Calculated properties

At the optB86b-vdW on r2SCAN geometries level, Pd diffusion via vacancies in RhSi [Pnma, orthorhombic] (on Si's site, paired with a vacancy of Si, axes b < a < c, rich limits set by the pure elements or spontaneous vacancies, ignoring other compounds) (remark: the same calculation in r2SCAN missed its lab check; diffusion in real samples may be far faster) shows an Ea for diffusion, equilibrium cv, Rh-rich of 1.72 eV and an Ea for diffusion, equilibrium cv, Si-rich of 3.28 eV.
According to optB86b-vdW on r2SCAN geometries, Zn diffusion via vacancies in Ti2N [P42/mnm, tetragonal] (on Ti's site, paired with a vacancy of Ti, rich limits set by the pure elements or spontaneous vacancies, ignoring other compounds) (remark: the same calculation in r2SCAN missed its lab check; diffusion in real samples may be far faster) has an Ea for diffusion, equilibrium cv, Ti-rich of 5.77 eV and an Ea for diffusion, equilibrium cv, N-rich of 3.60 eV.
At the r2SCAN+rVV10 level, the reaction Si-O + H2S → Si-SH + H-O of one molecule with one Si-O bond in amorphous La2Si2O7 network (at one typical bond) (remark: barely checked against measurements; a learned potential made the glass; probably about 0.2 eV too low, to judge by coupled cluster on molecules; the search is unsure in glasses with a metal; many such bonds gave no path; a higher saddle may lie on the way; includes the molecule's move from another atom, where it may react more easily) shows an E_act with respect to the molecule's most favorable state next to the bond of 1.01 eV.
At the transition-state theory on r2SCAN+rVV10 level, the reaction Si-N + CH3OH → Si-OCH3 + H-N of one molecule with one Si-N bond in Si40O40N18C10H14 model of amorphous SiOCN with 11 at.% hydrogen (at one 1.72 Å bond picked as typical, with the attacked Si bonded to 2 O and 2 N, and the leaving N to 3 Si at angles of 122° and 127° to the bond) (remark: not checked against measurements; the glass is a bond-switching model; other bonds change too; the attacked bond doesn't fully break; no tunnelling or back reaction) shows a log10 of the attempt frequency in s⁻¹ at 25 °C, including the zero-point energy factor of 14.0, a log10 rate coefficient (s⁻¹, molecule already at the bond, 400 °C) of -6.7, a common logarithm of the rate per bond in s⁻¹ at sorption equilibrium with 1 bar of gas at 400 °C of -14.8, a log10 of the attempt frequency in s⁻¹ at 400 °C, including the zero-point energy factor of 13.0, a log10 rate coefficient (s⁻¹, molecule already at the bond, 900 °C) of 1.4 and a common logarithm of the rate per bond in s⁻¹ at sorption equilibrium with 1 bar of gas at 900 °C of -6.9.
At the r2SCAN+rVV10 level, a supported Fe_3 cluster on 1L HfS2 (1T polytype) (lowest form found, unreacted with the surface) (remark: this method missed its lab check; a much lower form may have been missed; rests on an intact structure that is metastable against reacting with the surface; the heaped form may be barely stable, or a saddle) shows an energy to remove one atom from the cluster as an isolated adatom of -0.10 eV.
At the PBE0-D3(BJ)/SMD//B3LYP-D4 level, Si–Si bond oxidation in Si(SiH3)(OH)2-SiH3 (Si cluster model) by aqueous HO2⁻ (1 further explicit water, etchant at 1 mol/L, multistep oxidation) (remark: this method missed its lab check; no saddle was found, so a constrained structure stands in for it; with so few waters the separated reactants lie too high, so the etchant seems too reactive) shows a G(TS1) − G(separated reactants) for Si–O formation at 25 °C of 15.4 kJ/mol.
According to LC-ωPBE-D3(BJ)/SMD//B3LYP-D4, the wet-etch step in which H3PO4 in water breaks the Ta-O bond of the Ta2O5 cluster model TaO(OH)2-OTaO(OH)2 (2 further explicit waters, etchant at 1 mol/L, a path on which the metal first binds the new group) (remark: this method missed its lab check; includes the metal's uptake of water; the metal may hold too few waters; forms with a further bridge, which can be much lower, were left out) has a Gibbs free energy of association of the separated reactants into the reactant complex at 25 °C of -63.5 kJ/mol, a G(TS1) − G(separated reactants) for Ta–O formation at 25 °C of -58.5 kJ/mol, a free-energy difference at 25 °C (first intermediate, with the bond intact and a non-water entering group attached to the metal, minus separated reactants) of -105.5 kJ/mol, a Gibbs free energy of TS2 (Ta–O bond formation) relative to the separated reactants at 25 °C of -100.3 kJ/mol, a Gibbs free energy of the second intermediate (bond intact, new non-water ligand on the metal) relative to the separated reactants at 25 °C of -128.4 kJ/mol and a Gibbs free energy of TS3 (Ta-O bond cleavage) relative to the separated reactants at 25 °C of -56.9 kJ/mol.
At the RPBE//r2SCAN+rVV10 level, the removal of one surface atom as ZrCl4(g) on initially clean m-ZrO2(001) with 11.2 HCl/nm² adsorbed (rearranged structure) (1.07 nm² cell) (remark: not checked against measurements; a rebuilt layer, which a real surface needn't reach; an upper bound) shows a ΔE_removal at the most favorable site found, with any ligands drawn from the surface of -0.21 eV.
According to harmonic transition-state theory on rev-vdW-DF2, the reaction Ti(C6H6)2* → Ti(C6H6)* + C6H6* on Si-terminated C54-TiSi2(111) precovered with 1.7 C6H6 per nm² (1.82 nm² cell) (remark: this method missed its lab check on clean surfaces' barriers; the path may rise further; any barrier to entering the layer is left out; only an estimate, as no saddle converged; may be too fast, as any rise to the separated fragments isn't counted) has a base-10 logarithm of the reaction probability per incident gas molecule at 300 °C, if not blocked by the layer of -1.5.
According to r2SCAN-D4//ωB97X-D3(BJ), Ta(CH3O)2(CH3)Cl2 + CH3OH → Ta(CH3O)3Cl2 + CH4 (gas-phase protonolysis) (remark: the same calculation in ωB97M-V missed its lab check on transition metals' reaction enthalpies) has a heat of reaction ΔH at 298 K of -155.2 kJ/mol.
According to RPBE//rev-vdW-DF2, the reaction of adsorbed AlI3 with adsorbed CuCl to form adsorbed AlClI3 and an adsorbed copper atom on Al/Cu-terminated θ-CuAl2(101) (remark: this method puts whole depositions too far uphill) has a ΔE of reaction with adsorbates at infinite separation of 0.43 eV.
At the PBE0-D3(BJ)//ωB97X-D3(BJ) level, the reactant complex of the gas-phase abstraction Cu(P(CH3)3)(acac) + H → Cu(P(CH2)(CH3)2)(acac) + H2 (doublet; acac: acetylacetonate) (remark: not checked against measurements) shows a H − H(separated reactants) at 298 K of -97.2 kJ/mol.